Simulation summary

PtInGa (F-43m) by PET-OMat-S (machine-learned potential) -> bulk modulus 85 GPa
Zr4Co7Si6 (Im-3m) by PET-OMat-S (machine-learned potential) -> bulk modulus 176 GPa